Crystal, Symmetry, Theory, Result
Y5Bi4Te, I4/m, r2SCAN+rVV10, Fermi-level DOS including spin-orbit effects 0.24 per eV per atom
tetragonal MgMoN4Zn2, "I-42m, #121", r2SCAN meta-GGA, incompressibility 150 GPa
orthorhombic S3ScTb, "Pnma, #62", r2SCAN meta-GGA, electron DOS mass m_de 2.5 mₑ; effective DOS N_c (T = 300 K) 9.7e+19 cm⁻³; energy distance from the lowest conduction band to the next 0.00 eV; hole effective mass 0.65 mₑ; hole density-of-states effective mass 0.86 mₑ; effective density of states in the valence band at room temperature 2e+19 cm⁻³
orthorhombic AlInLa, "Immm, #71", r2SCAN meta-GGA, magnitude of the In quadrupole coupling constant 46.1 MHz; highest nuclear quadrupole resonance frequency of indium 7.22 MHz; principal EFG component V_zz at the Al site -0.67 ×10²¹ V/m²; EFG asymmetry parameter η at the Al site 0.59; magnitude of the Al quadrupole coupling constant 2.39 MHz; highest nuclear quadrupole resonance frequency of aluminum 0.676 MHz
tetragonal CaLa2Sb2, "P4/mbm, #127", r2SCAN+rVV10, maximum ρλ over the transport axes 105 ×10⁻¹⁶ Ω m²
hexagonal CaCuNi4, "P-6m2, #187", r2SCAN meta-GGA, Ca 3d contribution to N(E_F) in states per eV per Ca atom 0.13; Ni 3d contribution to N(E_F) in states per eV per Ni atom 0.79; Cu 3d contribution to N(E_F) in states per eV per Cu atom 0.10
Mn3O4F2, P-1, HSE06 hybrid DFT, largest magnitude of the magnetisation integrated over one Mn-centred atomic sphere 3.43 μB
tetragonal As3InPt4Sr2, "P-4m2, #115", r2SCAN meta-GGA, C_abs/V of a small sphere in water (400–700 nm) 24 μm²/μm³; C_abs/V of a small sphere in water (700–1350 nm) 7.4 μm²/μm³
LuO(OH), P21/m, r2SCAN meta-GGA, m_e* along b 0.38 mₑ; conduction-band effective mass 9° off the bc-plane normal 0.46 mₑ; electron mass 9° off the c-axis 0.49 mₑ
tetragonal AtOU, "P4/nmm, #129", r2SCAN+rVV10, site-projected magnetic moment of U 2.36 μB
Mg8Zn2Ga3, Cmmm, r2SCAN meta-GGA, ΔE_f -0.05 eV/atom
La2Pt8Si, Amm2, r2SCAN meta-GGA, nearest-neighbour bond length d(Pt–Si) 2.27 Å; Pt–Pt nearest-neighbor distance 2.67 Å; nearest-neighbour bond length d(La–Pt) 3.04 Å
tetragonal Ca5Ni3, "I4/mcm, #140", r2SCAN meta-GGA, shear elastic modulus 16.9 GPa; E-modulus 44.2 GPa; Poisson's ratio 0.31; density 3.17 g/cm3; bulk modulus under hydrostatic loading 38.0 GPa; A^U 0.12
orthorhombic AlZnZr2, "Cmmm, #65", r2SCAN meta-GGA, Re ε_r at 633 nm wavelength 0.52; absorptive part ε_2 of the complex permittivity for 633 nm light 17
hexagonal InN3Y4, "P63/mmc, #194", r2SCAN meta-GGA, Re ε_r at 633 nm wavelength 0.18; absorptive part ε_2 of the complex permittivity for 633 nm light 6.4
triclinic F3O2V2, "P-1, #2", HSE06 hybrid DFT, computed E_g (direct) 2.16 eV